Computed values

crystal & case & method & distance between the titanium solute and its closest aluminum neighbor [angstrom] & Voronoi volume V_V of solute Ti [Å^3] \\
\hline
titanium atom in place of scandium at the Σ5 [001](210) symmetric tilt grain boundary in L12 Al3Sc & most stable site, solute coverage of 1 atom per 1.12 nm² & DFT (r2SCAN) & 2.75 & 17.1 \\